First-principles data

* tetragonal Ra3Zr2S7 [No. 139]: r2SCAN+rVV10 electrons per atom (filled shells, Zr 4d) 2.7, electrons per atom (filled shells, S 3p) 5.0, band centre from the valence band top (filled shells, S 3p) -1.94 eV